Q: What does r2SCAN give for barium gadolinium zinc oxide (Ba5Gd8Zn4O21) [I4/m]?
A: The vibrational free energy (50 K) is 48 meV/atom, the vibrational free energy (100 K) is 45 meV/atom, the vibrational free energy (200 K) is 32 meV/atom, the vibrational free energy (298 K) is 9 meV/atom, the vibrational free energy (600 K) is -100 meV/atom and the vibrational free energy (1000 K) is -302 meV/atom.

Task: estimate the r2SCAN result for the Tm-Rh-In compound Tm4RhIn [F-43m].
Answer: highest phonon frequency 156 cm-1, mean phonon frequency 97 cm-1, Debye temperature of the mean phonon frequency 185 K, widest phonon gap 7 cm-1, zero point energy 18.0 meV/atom and isochoric specific heat at 298 K 0.164 J/(g K)

Q: What does r2SCAN give for orthorhombic CaHfO3 [Pnma] (at 600 kelvin)?
A: The frequency below which heat is carried in 100 nm grains (50%) is 75 cm-1 and the frequency below which heat is carried in 100 nm grains (90%) is 362 cm-1.

Task: estimate the r2SCAN+rVV10 result for yttrium aluminum selenide (YAlSe3) [Pm].
Answer: vibrational free energy (50 K) 32 meV/atom, vibrational free energy (100 K) 27 meV/atom, vibrational free energy (200 K) 7 meV/atom, vibrational free energy (298 K) -24 meV/atom, vibrational free energy (600 K) -162 meV/atom and vibrational free energy (1000 K) -404 meV/atom